r2SCAN+rVV10 run on Bi3TaO7 in No. 20 finished: density = 9.44 g/cm³, energy above competing phases = 20 meV/atom, cohesive energy = 5.22 eV/atom [measured: Bi3TaO7 (phase not stated): density = 9.327 g/cm³ (from XRD lattice parameters)]
r2SCAN meta-GGA run on AcBi3S6 in P21/m finished: density = 6.37 g/cm³, energy above competing phases = -13 meV/atom, cohesive energy = 3.76 eV/atom